DFT results

Q: What does r²SCAN give for CoBeB (Fmmm)?
A: The formation energy is -0.20 eV/atom.

Q: What does r²SCAN give for Rh3Zn (Pm-3m)?
A: The formation energy is -0.13 eV/atom.

Q: What does r2SCAN+rVV10 give for Na2Po (Fm-3m)?
A: The formation energy is -0.94 eV/atom.

Q: What does r2SCAN+U+rVV10 give for Tl8Co3Cl14 (C2)?
A: The formation energy is -1.09 eV/atom.

Q: What does r²SCAN give for ScZrGe3 (Pmmn)?
A: The formation energy is -0.69 eV/atom.

Task: estimate the r2SCAN+rVV10 result for P2O2Cl2F2 (P21/m).
Answer: formation energy -1.87 eV/atom

Q: What does r²SCAN give for KNaO (C2/m)?
A: The formation energy is -1.21 eV/atom.

Task: estimate the r²SCAN result for V2O5 (C2/m).
Answer: formation energy -2.46 eV/atom
Measurements on V2O5 (Pmmn) find a formation enthalpy of -373 kcal/mol (298 K).

Q: What does r2SCAN+rVV10 give for NiMn4O8 (R-3m)?
A: The formation energy is -1.91 eV/atom.

Task: estimate the r²SCAN result for Mg2Au5 (C2/m).
Answer: formation energy -0.44 eV/atom

Task: estimate the PBE result for ZrTa6Se2S (P4/nmm).
Answer: formation energy -0.57 eV/atom

Task: estimate the r2SCAN+rVV10 result for TlPdBr3 (Pbam).
Answer: formation energy -0.62 eV/atom

Task: estimate the PBE result for Ti2TaTe2 (I4/mmm).
Answer: formation energy -0.53 eV/atom

Q: What does HSE06 give for Ba4Zr3TiO12 (Im-3m)?
A: The formation energy is -3.36 eV/atom.

Q: What does r2SCAN+rVV10 give for Hf2Ta7C8O2 (R-3m)?
A: The formation energy is -1.20 eV/atom.

Q: What does PBE give for kalsilite-type KFeSiO4?
A: The formation energy is -2.09 eV/atom.